Relaxed structures from a DFT study of W on Si's site at the perfect 60° dislocation in Si (Fd-3m)

They can include metastable forms and reference structures, such as a clean host or a free molecule. Learned potentials proposed many of the starting structures, and made any amorphous part.

The defect in the dipole's cell (Si575W, net moment 2 μB), relaxed in r2SCAN:
576
Lattice="18.2425 -18.9558 -1.0481 21.6862 18.9558 0.6063 0 0 15.3992" pbc="T T T"
Si 23.969 -0.386 -0.218
Si 17.639 -2.766 -0.059
Si 19.809 -16.197 0.012
Si 22.099 -15.4 0.025
Si 15.488 -3.605 0.009
Si 22.147 -3.541 -0.031
Si 24.372 -2.732 -0.012
Si 15.447 -15.436 0.061
Si 15.619 -13.087 0.133
Si 22.27 -13.031 0.075
Si 17.829 -12.251 0.088
Si 24.546 -12.268 0.116
Si 17.89 -9.891 0.107
Si 24.601 -9.871 0.115
Si 20.105 -9.08 0.084
Si 13.502 -6.845 0.145
Si 20.067 -6.714 0.053
Si 26.868 -6.642 0.135
Si 15.645 -5.959 0.089
Si 22.284 -5.911 0.054
Si 11.305 -3.185 0.144
Si 13.531 -9.167 0.175
Si 26.86 -9.072 0.176
Si 29.138 -5.799 0.233
Si 29.194 -3.351 0.215
Si 11.332 -9.906 0.338
Si 10.898 -0.936 0.333
Si 31.6 -2.658 0.427
Si 9.133 -6.15 0.478
Si 38.783 -0.421 0.519
Si 32.212 -0.327 0.496
Si 34.489 0.386 0.539
Si 6.918 -6.792 0.596
Si 9.15 -3.863 0.587
Si 34.909 2.721 0.725
Si 4.994 -2.745 0.756
Si 30.766 3.803 0.913
Si 33.003 6.739 0.88
Si 5.433 -0.41 0.972
Si 7.71 0.307 1.042
Si 1.135 0.417 0.976
Si 30.787 6.097 0.999
Si 8.396 2.617 1.137
Si 28.602 9.855 1.125
Si 28.644 3.008 1.26
Si 10.84 3.284 1.343
Si 10.84 5.738 1.301
Si 26.452 6.784 1.274
Si 13.091 9.051 1.325
Si 26.407 9.112 1.272
Si 24.304 13.075 1.343
Si 24.442 3.603 1.418
Si 17.675 5.909 1.427
Si 24.293 5.952 1.357
Si 13.094 6.627 1.362
Si 19.884 6.712 1.416
Si 19.836 9.076 1.396
Si 15.346 9.855 1.38
Si 22.044 9.888 1.364
Si 15.398 12.249 1.388
Si 22.097 12.246 1.393
Si 17.668 13.02 1.421
Si 24.459 15.426 1.419
Si 29.235 0.778 1.494
Si 15.623 2.719 1.491
Si 22.307 2.748 1.511
Si 17.83 3.543 1.502
Si 17.836 15.388 1.476
Si 20.117 16.192 1.48
Si 13.984 -0.463 1.674
Si 20.587 -0.411 1.698
Si 16.123 0.383 1.659
Si 22.777 0.413 1.688
Si 27.286 -0.396 1.809
Si 18.737 -15.401 1.947
Si 18.777 -3.565 1.881
Si 14.386 -2.814 1.928
Si 20.966 -2.758 1.868
Si 16.494 -16.239 1.968
Si 18.917 -13.041 2.003
Si 21.16 -12.24 1.999
Si 21.22 -9.871 2.009
Si 16.799 -9.097 2.039
Si 23.46 -9.083 2.029
Si 16.749 -6.744 2.014
Si 23.431 -6.703 1.993
Si 18.936 -5.926 1.97
Si 25.67 -5.896 2.037
Si 12.373 -3.913 2.047
Si 25.572 -3.514 1.956
Si 14.577 -12.26 2.071
Si 14.615 -9.925 2.096
Si 27.979 -9.927 2.122
Si 12.441 -6.196 2.123
Si 27.842 -2.698 2.068
Si 30.256 -6.654 2.176
Si 10.237 -9.172 2.3
Si 32.54 -5.907 2.277
Si 32.685 -3.526 2.336
Si 10.235 -6.871 2.363
Si 35.011 -2.774 2.377
Si 31.347 0.672 2.444
Si 5.871 -5.965 2.543
Si 8.131 -2.955 2.547
Si 35.497 -0.44 2.46
Si 37.761 0.377 2.467
Si 5.943 -3.638 2.646
Si 33.973 3.618 2.686
Si 10.851 -0.903 2.778
Si 31.776 2.948 2.784
Si 34.06 5.945 2.778
Si 2.181 -0.389 2.902
Si 4.472 0.407 2.94
Si 8.572 -0.672 2.962
Si 4.944 2.744 2.998
Si 29.71 6.823 2.965
Si 29.697 9.126 3.027
Si 7.294 3.463 3.064
Si 7.417 5.854 3.098
Si 27.55 6.025 3.188
Si 9.707 6.593 3.204
Si 11.974 9.877 3.243
Si 25.315 9.928 3.191
Si 25.35 12.258 3.243
Si 12.148 2.618 3.323
Si 25.549 2.806 3.346
Si 27.649 3.692 3.268
Si 14.284 5.87 3.308
Si 21.007 5.92 3.341
Si 16.517 6.687 3.339
Si 23.187 6.739 3.284
Si 16.482 9.066 3.313
Si 23.136 9.092 3.276
Si 18.718 9.861 3.321
Si 18.775 12.229 3.341
Si 21.011 13.041 3.326
Si 18.993 2.745 3.444
Si 14.394 3.487 3.38
Si 21.172 3.56 3.418
Si 21.189 15.399 3.394
Si 23.432 16.231 3.37
Si 12.697 0.3 3.503
Si 17.245 -0.426 3.619
Si 19.413 0.4 3.598
Si 26.082 0.499 3.629
Si 23.93 -0.399 3.659
Si 22.128 -3.555 3.818
Si 17.651 -2.769 3.796
Si 24.346 -2.744 3.843
Si 19.806 -16.195 3.864
Si 15.465 -15.433 3.915
Si 22.092 -15.395 3.875
Si 22.264 -13.03 3.924
Si 17.837 -12.252 3.941
Si 20.104 -9.086 3.934
Si 20.06 -6.72 3.901
Si 15.65 -5.958 3.944
Si 22.274 -5.923 3.904
Si 15.502 -3.603 3.853
Si 11.23 -3.003 3.857
Si 15.628 -13.079 3.978
Si 24.54 -12.269 3.964
Si 17.891 -9.892 3.958
Si 24.594 -9.877 3.964
Si 26.852 -9.083 4.028
Si 26.852 -6.659 3.989
Si 13.547 -9.184 4.055
Si 13.521 -6.873 4.05
Si 29.112 -5.793 4.069
Si 29.125 -3.351 4.05
Si 11.34 -9.906 4.195
Si 31.547 -2.671 4.24
Si 9.143 -6.101 4.316
Si 32.162 -0.351 4.35
Si 6.927 -6.755 4.439
Si 9.144 -3.802 4.411
Si 38.797 -0.428 4.383
Si 34.462 0.394 4.387
Si 5.019 -2.747 4.62
Si 34.928 2.731 4.582
Si 33.015 6.742 4.737
Si 1.125 0.419 4.826
Si 30.804 3.788 4.772
Si 5.529 -0.421 4.863
Si 30.8 6.086 4.854
Si 7.877 0.286 4.979
Si 8.427 2.623 4.998
Si 28.601 9.893 4.972
Si 26.424 6.854 5.075
Si 26.396 9.168 5.094
Si 28.709 2.974 5.241
Si 10.855 3.291 5.203
Si 10.846 5.741 5.157
Si 24.292 5.951 5.198
Si 13.099 6.623 5.219
Si 13.095 9.044 5.186
Si 19.834 9.076 5.243
Si 15.351 9.844 5.239
Si 22.04 9.9 5.201
Si 22.096 12.256 5.239
Si 24.308 13.077 5.19
Si 15.609 2.719 5.335
Si 17.819 3.538 5.346
Si 24.439 3.593 5.265
Si 17.669 5.906 5.274
Si 19.878 6.71 5.261
Si 15.407 12.232 5.252
Si 17.675 13.01 5.278
Si 17.851 15.374 5.34
Si 24.473 15.429 5.276
Si 20.124 16.186 5.337
Si 22.295 2.754 5.351
Si 13.858 -0.507 5.496
Si 20.557 -0.416 5.543
Si 16.026 0.373 5.49
Si 22.716 0.413 5.526
Si 27.261 -0.321 5.629
Si 18.775 -3.573 5.736
Si 20.958 -2.762 5.721
Si 16.501 -16.234 5.828
Si 18.743 -15.402 5.806
Si 23.424 -6.705 5.846
Si 18.939 -5.932 5.823
Si 12.303 -3.74 5.812
Si 25.554 -3.508 5.81
Si 14.392 -2.815 5.766
Si 18.919 -13.042 5.86
Si 14.59 -12.277 5.928
Si 21.16 -12.242 5.855
Si 21.217 -9.873 5.863
Si 16.803 -9.097 5.891
Si 23.457 -9.086 5.882
Si 16.755 -6.743 5.866
Si 12.396 -6.065 5.94
Si 25.661 -5.893 5.89
Si 27.801 -2.641 5.889
Si 14.631 -9.951 5.958
Si 27.976 -9.923 5.975
Si 30.24 -6.63 6.022
Si 10.243 -9.144 6.142
Si 32.53 -5.892 6.119
Si 10.229 -6.842 6.204
Si 32.657 -3.506 6.172
Si 34.998 -2.768 6.218
Si 35.486 -0.433 6.308
Si 37.759 0.382 6.318
Si 31.373 0.651 6.294
Si 5.889 -5.955 6.402
Si 8.195 -2.952 6.421
Si 29.09 0.898 6.371
Si 5.99 -3.625 6.511
Si 33.994 3.622 6.546
Si 31.806 2.942 6.644
Si 34.069 5.949 6.633
Si 2.156 -0.391 6.742
Si 4.43 0.416 6.755
Si 4.939 2.748 6.842
Si 29.706 6.856 6.8
Si 8.775 -0.727 6.918
Si 7.291 3.477 6.906
Si 7.413 5.863 6.945
Si 29.702 9.155 6.866
Si 27.563 3.906 7.032
Si 27.496 6.189 7.004
Si 25.316 9.943 7.039
Si 9.706 6.598 7.054
Si 23.172 6.771 7.106
Si 23.131 9.117 7.112
Si 11.968 9.893 7.091
Si 25.361 12.272 7.093
Si 12.153 2.587 7.183
Si 25.549 2.812 7.185
Si 14.395 3.475 7.236
Si 14.285 5.859 7.163
Si 21.002 5.923 7.186
Si 16.518 6.679 7.194
Si 16.485 9.058 7.169
Si 18.72 9.856 7.175
Si 18.776 12.224 7.198
Si 21.012 13.034 7.181
Si 23.422 16.226 7.218
Si 18.981 2.746 7.288
Si 21.157 3.56 7.258
Si 21.185 15.393 7.251
Si 17.23 -0.423 7.443
Si 12.765 0.274 7.427
Si 19.404 0.401 7.441
Si 25.951 0.457 7.437
Si 23.822 -0.398 7.494
Si 17.642 -2.764 7.643
Si 19.807 -16.201 7.724
Si 22.097 -15.403 7.732
Si 15.491 -3.6 7.711
Si 22.119 -3.557 7.672
Si 24.326 -2.733 7.694
Si 15.465 -15.438 7.778
Si 15.625 -13.087 7.842
Si 22.267 -13.034 7.779
Si 17.833 -12.253 7.795
Si 24.543 -12.272 7.819
Si 17.888 -9.893 7.812
Si 24.595 -9.875 7.818
Si 20.101 -9.087 7.788
Si 13.508 -6.834 7.847
Si 20.057 -6.723 7.757
Si 26.849 -6.647 7.839
Si 15.651 -5.953 7.791
Si 22.269 -5.924 7.758
Si 11.309 -3.181 7.845
Si 13.543 -9.152 7.876
Si 26.852 -9.075 7.88
Si 29.1 -5.756 7.915
Si 29.097 -3.294 7.888
Si 11.343 -9.881 8.04
Si 10.902 -0.933 8.031
Si 31.54 -2.648 8.085
Si 9.136 -6.142 8.181
Si 32.2 -0.339 8.219
Si 6.921 -6.78 8.299
Si 9.153 -3.857 8.288
Si 38.776 -0.422 8.252
Si 34.478 0.388 8.255
Si 34.931 2.723 8.441
Si 4.997 -2.747 8.456
Si 30.785 3.851 8.591
Si 33.021 6.769 8.579
Si 5.435 -0.411 8.672
Si 7.712 0.306 8.741
Si 1.131 0.412 8.694
Si 30.804 6.136 8.688
Si 29.027 0.954 8.828
Si 8.397 2.617 8.837
Si 28.6 9.87 8.831
Si 28.61 3.208 8.944
Si 26.396 6.893 8.942
Si 10.842 3.283 9.044
Si 24.381 3.674 9.035
Si 10.841 5.737 9.002
Si 24.258 6.008 9.024
Si 13.092 9.05 9.031
Si 26.382 9.193 8.959
Si 24.308 13.07 9.042
Si 17.677 5.907 9.127
Si 13.096 6.625 9.066
Si 19.885 6.712 9.113
Si 19.838 9.075 9.095
Si 15.348 9.853 9.086
Si 22.046 9.89 9.058
Si 15.398 12.247 9.1
Si 22.099 12.247 9.092
Si 17.669 13.017 9.128
Si 24.463 15.421 9.12
Si 15.625 2.718 9.192
Si 22.276 2.76 9.193
Si 17.83 3.542 9.202
Si 17.834 15.386 9.193
Si 20.116 16.19 9.191
Si 13.988 -0.461 9.378
Si 20.55 -0.407 9.415
Si 27.164 -0.262 9.391
Si 16.129 0.383 9.364
Si 22.722 0.422 9.411
Si 18.775 -3.567 9.587
Si 14.389 -2.812 9.631
Si 20.962 -2.753 9.577
Si 16.486 -16.242 9.691
Si 18.732 -15.402 9.659
Si 18.916 -13.042 9.711
Si 21.158 -12.238 9.705
Si 21.22 -9.869 9.714
Si 16.793 -9.103 9.742
Si 23.46 -9.076 9.732
Si 16.746 -6.748 9.717
Si 23.432 -6.693 9.696
Si 18.933 -5.928 9.675
Si 25.666 -5.872 9.74
Si 12.375 -3.909 9.75
Si 25.562 -3.48 9.659
Si 14.559 -12.272 9.773
Si 14.606 -9.935 9.799
Si 27.977 -9.922 9.823
Si 12.444 -6.191 9.825
Si 27.791 -2.575 9.755
Si 30.235 -6.62 9.862
Si 10.242 -9.16 10.003
Si 32.522 -5.879 9.97
Si 32.633 -3.489 10.027
Si 31.105 0.68 10.032
Si 10.239 -6.861 10.067
Si 34.975 -2.761 10.073
Si 5.871 -5.964 10.249
Si 8.133 -2.953 10.249
Si 35.42 -0.423 10.208
Si 37.715 0.38 10.191
Si 5.945 -3.637 10.349
Si 31.727 2.902 10.447
Si 33.93 3.596 10.38
Si 10.853 -0.901 10.477
Si 34.038 5.926 10.475
Si 2.19 -0.397 10.609
Si 4.478 0.405 10.643
Si 8.574 -0.671 10.661
Si 4.948 2.743 10.701
Si 29.714 6.835 10.662
Si 29.706 9.137 10.731
Si 7.296 3.464 10.765
Si 7.418 5.856 10.8
Si 27.502 6.2 10.849
Si 27.533 3.921 10.868
Si 9.708 6.596 10.904
Si 11.966 9.9 10.934
Si 25.311 9.938 10.913
Si 12.151 2.618 11.024
Si 25.463 2.959 10.951
Si 14.288 5.869 11.009
Si 21.002 5.924 11.044
Si 16.522 6.685 11.042
Si 23.177 6.755 10.981
Si 16.486 9.065 11.016
Si 23.132 9.103 10.977
Si 18.723 9.858 11.024
Si 18.779 12.225 11.045
Si 25.35 12.264 10.955
Si 21.017 13.033 11.031
Si 18.991 2.745 11.148
Si 14.398 3.487 11.083
Si 21.167 3.565 11.117
Si 21.193 15.392 11.099
Si 23.437 16.222 11.074
Si 12.699 0.3 11.204
Si 26.005 0.701 11.199
Si 17.241 -0.429 11.333
Si 19.407 0.401 11.321
Si 23.933 -0.353 11.373
Si 22.151 -3.527 11.527
Si 17.647 -2.774 11.501
Si 19.811 -16.196 11.566
Si 15.417 -15.441 11.621
Si 22.096 -15.394 11.576
Si 22.268 -13.027 11.626
Si 17.823 -12.255 11.643
Si 20.104 -9.079 11.637
Si 20.069 -6.71 11.604
Si 15.64 -5.972 11.646
Si 22.287 -5.901 11.608
Si 15.498 -3.613 11.557
Si 11.23 -3.002 11.559
Si 24.377 -2.698 11.562
Si 15.607 -13.088 11.682
Si 24.543 -12.264 11.665
Si 17.888 -9.893 11.66
Si 24.597 -9.87 11.665
Si 26.852 -9.072 11.727
Si 26.855 -6.644 11.685
Si 13.523 -9.212 11.756
Si 13.509 -6.895 11.752
Si 29.098 -5.755 11.756
Si 29.099 -3.301 11.756
Si 11.313 -9.95 11.894
Si 31.491 -2.627 11.932
Si 9.143 -6.099 12.019
Si 6.929 -6.757 12.143
Si 9.144 -3.8 12.113
Si 38.793 -0.428 12.08
Si 31.855 -0.264 12.1
Si 34.272 0.409 12.101
Si 5.02 -2.748 12.322
Si 34.863 2.715 12.291
Si 30.704 3.645 12.447
Si 32.961 6.684 12.432
Si 1.124 0.419 12.523
Si 30.745 5.979 12.543
Si 5.537 -0.423 12.563
Si 7.882 0.286 12.679
Si 8.431 2.623 12.698
Si 28.511 2.972 12.718
Si 28.604 9.889 12.678
Si 27.711 0.752 12.827
Si 26.424 6.861 12.817
Si 26.396 9.172 12.822
Si 10.857 3.293 12.903
Si 10.848 5.744 12.855
Si 24.281 5.982 12.903
Si 13.099 6.63 12.914
Si 13.092 9.056 12.875
Si 19.837 9.073 12.948
Si 15.347 9.856 12.933
Si 22.046 9.888 12.915
Si 15.398 12.249 12.942
Si 22.1 12.247 12.946
Si 24.312 13.068 12.905
Si 15.613 2.718 13.039
Si 24.423 3.638 12.951
Si 17.673 5.904 12.979
Si 19.884 6.708 12.97
Si 17.67 13.015 12.972
Si 17.834 15.381 13.03
Si 24.477 15.421 12.983
Si 20.116 16.186 13.031
Si 22.296 2.769 13.056
Si 17.827 3.537 13.054
Si 13.853 -0.51 13.199
Si 16.02 0.37 13.197
Si 20.585 -0.408 13.262
Si 22.752 0.435 13.253
Si 18.779 -3.573 13.438
Si 20.966 -2.756 13.426
Si 16.488 -16.233 13.517
Si 18.735 -15.399 13.498
Si 23.456 -6.671 13.546
Si 18.936 -5.934 13.523
Si 12.299 -3.747 13.512
Si 25.647 -3.428 13.517
Si 14.387 -2.819 13.467
Si 18.92 -13.038 13.555
Si 14.536 -12.321 13.626
Si 21.164 -12.232 13.552
Si 21.229 -9.859 13.561
Si 16.784 -9.115 13.59
Si 23.472 -9.063 13.581
Si 16.749 -6.755 13.566
Si 12.39 -6.074 13.639
Si 25.699 -5.836 13.587
Si 14.605 -9.985 13.656
Si 27.979 -9.919 13.669
Si 30.242 -6.62 13.702
Si 27.936 -2.546 13.682
Si 10.236 -9.163 13.84
Si 32.527 -5.871 13.81
Si 10.224 -6.857 13.903
Si 32.644 -3.478 13.854
Si 34.987 -2.756 13.908
Si 35.438 -0.415 13.965
Si 37.731 0.385 13.995
Si 5.887 -5.957 14.104
Si 8.193 -2.952 14.122
Si 5.988 -3.627 14.213
Si 30.854 0.499 14.166
Si 33.839 3.523 14.247
Si 34.002 5.869 14.33
Si 2.163 -0.391 14.433
Si 4.435 0.417 14.45
Si 31.613 2.774 14.367
Si 4.945 2.748 14.54
Si 29.71 6.816 14.495
Si 8.773 -0.728 14.62
Si 7.295 3.478 14.604
Si 7.417 5.865 14.643
Si 29.7 9.123 14.563
Si 27.604 3.773 14.729
Si 27.528 6.083 14.708
W 28.444 -0.344 14.772
Si 9.708 6.602 14.751
Si 23.189 6.75 14.841
Si 23.139 9.1 14.831
Si 11.969 9.901 14.782
Si 25.326 9.921 14.772
Si 25.366 12.256 14.811
Si 12.152 2.587 14.882
Si 25.527 2.835 14.882
Si 14.393 3.477 14.935
Si 14.283 5.862 14.859
Si 21.011 5.921 14.898
Si 16.516 6.682 14.891
Si 16.482 9.062 14.863
Si 18.718 9.857 14.873
Si 18.773 12.225 14.892
Si 21.01 13.031 14.88
Si 21.183 15.39 14.943
Si 23.42 16.228 14.915
Si 18.996 2.746 14.998
Si 21.176 3.561 14.976
Si 17.234 -0.424 15.144
Si 12.759 0.273 15.126
Si 19.41 0.4 15.145
Si 26.123 0.522 15.087
